Calculated properties

Ba4Ag8SnBiAs6 (space group I-42m); GAM; formation energy from the elements -0.21 eV atom⁻¹
CoNi5 (space group P-62m); RPA@PBEsol (remark: doubtful: it includes the strain energy of another functional's geometry); formation energy from the elements 0.01 eV atom⁻¹
InGa6P3Sb4 (space group R3m); LDA (remark: doubtful: it includes the strain energy of another functional's geometry); formation energy from the elements -0.13 eV atom⁻¹
MnFe5PtCo (space group Amm2); r2SCAN (remark: doubtful: it includes the strain energy of another functional's geometry); formation energy from the elements -0.13 eV atom⁻¹